Computed values

Crystal, System, Theory, "Interatomic distance d_C–O from the defect C, averaged over 2 adjacent O atoms [Å]"
sapphire (Al2O3), "Zn–C complex (ZnAl–CO), charge +2, C1 symmetry", RPBE at r²SCAN's lattice, 1.438